First-principles data

crystal & symmetry & case & method & remark & result \\
\hline
cubic ordered AlSb₀.₇₅As₀.₂₅ & P4̄3m & silicon dopant on an arsenic site (Si_{As}), ordered structure, atoms exchanged with the bulk elements & HSE06 & not checked against measurements & ΔHf (EF = E_VBM + Eg/2) 1.55 eV; equilibrium charge state for a mid-gap Fermi level -1 e; defect formation energy at the valence band maximum (q = -1) 2.26 eV \\
Si₃H₈* scission to SiH₃SiHSiH₃* + H* on Si-terminated IrSi (011) (axis convention b < a < c) precovered by 8.9 Cl nm⁻² & - & periodic surface cell of 1.57 square nanometres & harmonic transition-state theory on optB88-vdW//rev-vdW-DF2 & the same calculation in rev-vdW-DF2 missed its lab check on clean surfaces' barriers; the layer rearranges into a higher form than its reference, and a lower one may exist & log10 kb (s⁻¹ per site, unit coverages) at 300 °C 3.2 \\
substitutional Mg on the Ti site 4.2 Å below the Si-terminated C49-TiSi₂(021) surface & - & b the longest axis and a the shortest & BEEF-vdW on rescaled rev-vdW-DF2 geometries & the same calculation in rev-vdW-DF2 missed its lab check on pure metals; the real surface would probably be partly covered by its own adatoms & E_sub (Mg replacing Ti, solid Mg and Ti as references) 2.98 eV; E_segr from a like site at 4.5 Å depth to this site (negative if exothermic) 0.06 eV \\
amorphous In-Ga-Zn-O (In:Ga:Zn = 3:2:1) & - & O atom (bonded to 1 In and 2 Zn at 1.89 to 2.00 Å), quenched, defect-free, sample ID 8 & HSE06 on r2SCAN geometries & such values missed their lab check; a learned potential made the glass; the sign means little, as η is near 1 & electric quadrupole coupling constant C_Q of the O-17 nucleus 4.65 MHz \\
tetragonal ordered Mg₀.₅Zn₀.₅Se & P4̄m2 & silver dopant on a magnesium site (Ag_{Mg}), atomically ordered alloy & DD-RSH-CAM & a charge may not be stable; a lower state may be missing; a further charge may be stable; this method missed its lab check & upper limit of the stable charge-state range 2 e \\
shorted parallel-plate capacitor made of (0001)-oriented WZ Al₀.₆₇Sc₀.₃₃N and (111)-oriented, titanium-terminated TiN electrodes & - & 8 cation planes thick, ordered alloy with zigzag chains of the rarer cation, rock-salt TiN strained to fit the film, single domain, with Mg in place of all the outermost cations at its top interface, polarized away from the top interface & r2SCAN+rVV10 & not checked against measurements; the electrode is strained by up to 5.6% & zero-field out-of-plane polarisation of the structure at the film centre, referenced to the layered hexagonal structure 107.2 μC/cm²; electric displacement D at the film center 107.5 μC/cm²; out-of-plane strain εzz in the middle of the film (vs. bulk at the same in-plane lattice constants) 0.1 % \\
cubic boron arsenide & F4̄3m & Fe substituting for B at the As core of a 30° Shockley partial, Burgers vector 1/6⟨112⟩, line along ⟨110⟩, glide plane (111), core structure: glide set, with its core atoms paired along the line, one defect per 13.5 Å of line & HSE06 on r2SCAN geometries & the same calculation in r2SCAN missed its lab check in Si; the core shifts or is rebuilt, so it depends on the defects' spacing; includes the potential of a charged line, which depends on the cell & defect–dislocation binding energy at EF = EV + 0.12 eV, positive for attraction 1.27 eV; defect–dislocation binding energy at EF = EV + 1.16 eV, positive for attraction 1.63 eV \\
4H-SiC & P63mc & Os on Si's site, 4H polytype, charge +1, spin 1/2, on the quasi-cubic site of Si, about Cs symmetry, nucleus: C with 3 Si at 1.90 to 1.91 Å and 1 Os at 1.98 Å, 1.98 Å from the atom with the most spin, mean of 3 alike & PBEsol on HSE06 geometries & - & ¹³C isotropic hyperfine parameter a_iso -7.14 MHz; dipolar ¹³C hyperfine coupling constant T (A∥ = a_iso + 2T) 3.83 MHz; spin-up minus spin-down electron count in the atom's Voronoi cell 0.041 electrons \\
CuCl(110) & - & reaction Cu* + Cl* + iPrOH(g) → Cu(OiPr)* + HCl(g) at a top Cu atom (originally bonded to 3 Cl), 1.60 nm² cell & HSE06-D3(BJ)//r2SCAN+rVV10 & not checked against measurements; the whole slab distorted, so it may not be the real surface & ligand-uptake reaction energy 0.97 eV \\
cubic hafnium nitride & Fm3̄m & solute Sb atoms, chemical potentials bounded by the elemental phases or spontaneous vacancy formation, competing compounds not considered & PBEsol on r2SCAN geometries & not checked against measurements & equilibrium activation energy for diffusion by the interstitial mechanism, relative to its most stable site (Hf-rich limit) 9.50 eV; equilibrium activation energy for diffusion by the interstitial mechanism, relative to its most stable site (N-rich limit) 11.37 eV \\
Sr-doped polar orthorhombic (Pca2_1) Hf₀.₅Zr₀.₅O₂ with Sr on 3.12% of cation sites, compensating vacancies on 1.56% and uncompensated vacancies on 3.12% of the O sites & - & no applied stress, random alloy modelled by one Zr₁₆Hf₁₅SrO₆₁ SQS, single-domain, axis convention: 1 the longest axis, 3 parallel to P on the fluorite-referenced branch & r2SCAN+rVV10 & not checked against measurements & C44 85 GPa; C55 82 GPa; C66 118 GPa \\
isolated W adatom on Au(111) under 3% biaxial tensile strain & - & - & r2SCAN+rVV10 & the adatom is metastable, as it's lower once it enters or rearranges the surface & energy change when the adatom swaps with a surface atom -1.635 eV \\
cubic Sc2O3 & Ia-3 & N on O's site, net spin 1 μB at charge +4 and 2 μB at charge +3, in a metastable form at charge +4 & HSE06 & may be a broken-symmetry spin state; one charge is never the lowest (negative U); an unsure charge correction; one charge would lose its carrier to a band; such energies were too low in their lab check & vertical luminescence energy for conduction-band electron capture, initial defect charge +4 4.34 eV; vertical photoionization energy for hole emission from charge state +4 1.37 eV \\
bare Al(111) & - & ordered monolayer of the carboxylic acid C19H38O2 (R-COOH → RCOO* + ½ H2, R = octadecyl), 4.84 molecules per nm², 1 per cell & optB88-vdW on rev-vdW-DF2 geometries & not checked against measurements; noisy by about 0.05 eV & bare-substrate work function 4.26 eV \\
α-In₂Se₃-type Al₂Te₃ bilayer with AcBbA BcCaB stacking and the fourfold-coordinated cations of both layers next to the interface & - & site order: bottom to top, uppercase = anion & LDA & not checked against measurements & Ev vs. top-surface vacuum level -5.694 eV; conduction band minimum relative to the top vacuum level -5.041 eV \\
O(2×2)/Ru(0001) surface with hcp-site O at 1/4 ML coverage & - & F atom (bonded to Ru of the surface; one of 3 alike) of reacted ClF3 (split into Cl (on Ru) and 3 × F (on Ru)), adsorption density 0.99 nm⁻² & r2SCAN ΔSCF on r2SCAN+rVV10 geometries & not checked against measurements; other products may be lower & ΔEB(F 1s) + Φ(adsorbate-free surface), relative to the average over 3 F bonded to Cl in gaseous ClF₃ -5.98 eV; initial-state part of the F 1s shift (relative to F bonded to Cl in gaseous ClF3, a mean over 3 such atoms, after adding the adsorbate-free surface's work function) -2.59 eV; final-state (screening) part of the F 1s shift (relative to F bonded to Cl in gaseous ClF3, a mean over 3 such atoms, after adding the adsorbate-free surface's work function) -3.39 eV \\
amorphous InGaO_x (In/Ga = 2/1) & - & O atom (bonded to 2 In and 1 Ga; 3.27 Å from the defect) at an O vacancy (charge 0; the missing O was bonded to 2 In and 1 Ga; nearest metals In at 1.7 Å, In at 1.9 Å, Ga at 2.0 Å, In at 3.6 Å and In at 3.8 Å) & r2SCAN & not checked against measurements; a learned potential made the glass; with the core hole its sign may differ & O 1s XPS binding energy shift (initial-state approximation) referenced to the mean of all O sites in the defect-free film -0.23 eV; O 1s binding energy shift in the initial-state approximation, relative to the same atom without the defect 0.06 eV \\
dissociation of [Mg(HSO₄)(H₂O)₅]⁺ into [Mg(SO₄)(H₂O)₅] and H⁺ in aqueous solution & - & ligand, in any protonation state: sulfate & PBE0-D3(BJ)/SMD//B3LYP-D4 with no outer waters and a literature proton hydration energy & the same calculation in ωB97M-V/SMD missed its lab check; the method's mean absolute error on like measurements is 4.1 log units & pK_a at 25 °C -0.4 \\
single added Ni atom in borophosphosilicate glass of composition B:P:Si = 3:2:14 & - & defect charge -1, EF at mid-gap, mean over cells (lowest-energy site in each) & r2SCAN & not checked against measurements; the glass is a bond-switching model & solution energy referenced to bulk Ni 3.55 eV; E_sol vs. isolated Ni atom -1.04 eV \\
slab of Si(100)-(2×1) with the dimer atoms capped by one OH each along one side of the row and one H each along the other, and 3.4 OH per nm² subsequently exchanged for F & - & recoil ejection of SiF from the surface, 1.18 nm² cell, 0 K, initial velocity along the outward normal given to the whole SiF unit, which is anchored by 3 Si-Si bonds and whose Si sits 1.51 Å below the top atom & r2SCAN & this method missed its lab check on differences between elements' cohesive energies & ΔE for removal of neutral SiF to infinity (all atoms frozen) 6.39 eV \\
a-HfSiO₄ & - & reaction Hf-O + H2S → Hf-SH + H-O of one molecule with one Hf-O bond, one bond chosen for product stability, 1.97 Å long, coordination 6 O at the attacked Hf and 2 Hf at the leaving O, angle at that O 107° & r2SCAN+rVV10 & this method missed its lab check on reaction energies; a learned potential made the glass; other bonds change too; the search is unsure in glasses with a metal; the attacked bond doesn't fully break & ΔrG at 25 °C and gas partial pressures of 1 bar each -0.52 eV; ΔrG at 400 °C and gas partial pressures of 1 bar each 0.10 eV; ΔrG at 900 °C and gas partial pressures of 1 bar each 0.88 eV \\
H interstitial in amorphous In-Mg-O (In:Mg = 5:1) & - & EF at the CBM, referenced to ½H₂ & HSE06 (relaxed in HSE06) & a learned potential made the glass; not checked against measurements; some of its traps are shallow in r2SCAN, and may ionise in a larger cell & root-mean-square deviation of the formation energy from its site average, charge -1 0.37 eV \\
a single Ir adatom on Ag(111) under 3% of biaxial tension & - & - & transition-state theory on RPBE with r2SCAN+rVV10's prefactor & not checked against measurements; the search for paths was incomplete; a saddle lies slightly off the traced path; functionals disagree on its spin; the prefactor is assumed, and may be tenfold off & single-path rate of place exchange between adatom and surface atom at 25 °C 4.5e+09 s⁻¹; single-path rate of place exchange between adatom and surface atom at 100 °C 1.5e+10 s⁻¹; single-path rate of place exchange between adatom and surface atom at 250 °C 5.8e+10 s⁻¹ \\
amorphous In-Ga-Zn-O (In:Ga:Zn = 3:1:2) & - & In atom (bonded to 6 O; 3.88 Å from the defect) at an O vacancy holding two H (charge +2; as one H on metal and a hydroxyl; the missing O was bonded to 1 In and 2 Zn; nearest metals Zn at 1.9 Å, Zn at 2.0 Å, In at 2.1 Å, In at 3.3 Å and Ga at 3.4 Å) & r2SCAN & not checked against measurements; a learned potential made the glass; without the cell's charged background, about 0.2 eV higher per unit of positive charge; with the core hole its sign may differ & In 1s XPS binding energy shift (initial-state approximation) referenced to the mean of all In sites in the defect-free film 0.26 eV; In 1s binding energy shift in the initial-state approximation, relative to the same atom without the defect 0.04 eV \\
amorphous In-Ga oxide (In:Ga = 1:5) & - & Ga atom (neighbours O at 1.86, 1.91, 1.93 and 1.98 Å; H at 1.80 Å; nearest metal Ga at 2.74 Å; 1.8 Å from the defect) at an O vacancy holding two H (charge +2; as one H on metal and a hydroxyl; the missing O was bonded to 1 In and 2 Ga; nearest metals Ga at 1.8 Å, Ga at 1.9 Å, In at 2.3 Å, Ga at 3.1 Å and Ga at 3.3 Å) & HSE06 on r2SCAN geometries & such values missed their lab check; a learned potential made the glass & quadrupole interaction constant C_Q of the ⁷¹Ga nucleus 22.8 MHz; ηQ 0.15 \\
sapphire (alumina) & - & hafnium–zirconium complex (Hf_{Al}–Zr_{Al}), spin-1/2 center with charge -1 and roughly C1 symmetry & DD-PBE0 on HSE06 geometries & - & total net spin on aluminum atoms 0.04 electrons; total net spin on hafnium atoms 0.27 electrons; total net spin on oxygen atoms 0.31 electrons; total net spin on zirconium atoms 0.38 electrons \\
amorphous In-Ga-Zn-O (In:Ga:Zn = 5:1:6) & - & O atom (bonded to 3 In and 1 Ga at 1.90 to 2.29 Å), quenched, defect-free, sample ID 6 & r2SCAN & such values missed their lab check; a learned potential made the glass & electric quadrupole coupling constant C_Q of the O-17 nucleus -2.07 MHz; ηQ 0.79 \\
first intermediate (IM1) of the aqueous SiH₂(GeH₃)-GeH₃ + HF reaction (Si–Ge cleavage, SiGe cluster model) & - & 4 further explicit waters, etchant at 1 mol/L, associative path; at this point: adduct & ωB97M-V/SMD//B3LYP-D4 & - & Si-Ge Wiberg bond order (bond to the leaving group) 0.76; IAO atomic charge at the Si centre 0.61 e; IAO charge on the leaving Ge 0.00 e; Si-F WBO (newly formed bond) 0.31 \\
vapor-phase SiHCl insertion into a bond of SiH(CH₃)₃ producing CH₃SiH(CH₃)SiHClCH₃ & - & - & transition-state theory with Eckart tunneling on ωB97M-V//ωB97X-D3(BJ) & this method missed its lab check on rates; may be far slower at low pressure & decadic logarithm of the reaction rate constant in cm³ per molecule per second at 100 °C in the high-pressure limit -25.6; decadic logarithm of the reaction rate constant in cm³ per molecule per second at 200 °C in the high-pressure limit -23.3; decadic logarithm of the reaction rate constant in cm³ per molecule per second at 300 °C in the high-pressure limit -21.8; decadic logarithm of the reaction rate constant in cm³ per molecule per second at 400 °C in the high-pressure limit -20.7 \\
NiSi(010) surface step CH₃C(CH₂)NCH(ad) → CH₂C(CH₂)NCH(ad) + H(ad) (Ni/Si-terminated, cell edges b < a < c) & - & - & RPBE//rev-vdW-DF2 & not checked against measurements & energy change of the surface reaction, each species adsorbed on its own 0.25 eV \\
c-indium oxide & - & nitrogen–zinc complex (N_{O}–Zn_{In}), charge +1, spin 1/2, on the In site with 6 O at a mean 2.19 Å, about C1 symmetry, nucleus: O with 4 In at 2.14 to 2.24 Å, 2.73 Å from the atom with the most spin & DD-PBE0 on HSE06 geometries & - & isotropic ¹⁷O hyperfine constant A_iso -16.0 MHz; anisotropic part b of the ¹⁷O hyperfine interaction (A∥ = a_iso + 2b) -6.01 MHz; nuclear quadrupole coupling constant of ¹⁷O 1.71 MHz; spin-up minus spin-down electron count in the atom's Voronoi cell 0.034 electrons \\
gas-phase dissociative ionization e⁻ + InPhCl2 → InPhCl⁺ + Cl + 2 e⁻ & - & - & CCSD(T)//ωB97X-D3(BJ) & not checked against measurements & thermodynamic threshold (T = 0 K) 10.77 eV \\